{"compound": "AlRh2CaSi", "space_group": "I4mm", "system": "at 5 GPa", "method": "PET-MAD-S 1.6 (machine-learned potential)", "volume [Å³ per atom]": 16.7}
{"compound": "CaPd2GeSi", "space_group": "I4mm", "method": "DFT (PBEsol)", "in-plane ρλ product [10⁻¹⁶ Ω m²]": 10.79, "ρλ along the c-axis [10⁻¹⁶ Ω m²]": 11.96, "Hill-averaged Poisson ratio": 0.348, "polycrystalline P-wave velocity [km/s]": 4.838, "aggregate shear-wave velocity V_S [km/s]": 2.336, "θ_D^el [K]": 300.2}
{"compound": "ZrTeHBr", "space_group": "R3m", "method": "rVV10", "lowest q = 0 optical phonon frequency ν_opt (minus sign if imaginary) [cm-1]": 100.7}
{"compound": "HfSc2N3", "space_group": "Immm", "method": "DFT (PBEsol)", "volume [Å³ per atom]": 11.2}
{"compound": "delafossite CuInO2", "space_group": "R-3m", "method": "DFT (PBEsol)", "formation energy per atom [eV/atom]": -1.18}
{"compound": "Au3RhV4", "space_group": "I4/mmm", "system": "on the lattice of Ta4RhAu3", "method": "PBEsol+DMFT", "calculated bandgap [eV]": 0.00}
{"compound": "ordered InSe0.75S0.25", "space_group": "R3m", "system": "-0.5% uniaxial strain along [11-20]", "method": "r2SCAN+D3(BJ)", "remark": "without LO-TO splitting", "highest phonon wavenumber at q = 0 (without LO–TO splitting) [cm-1]": 268}
{"compound": "Al2In3PSb4", "space_group": "R3m", "system": "+2% biaxial strain in the (0001) plane", "method": "DFT (PBEsol)", "elastic strain energy [meV/atom]": 7.613, "half-trace of the in-plane stress tensor (compression negative) [GPa]": 1.945}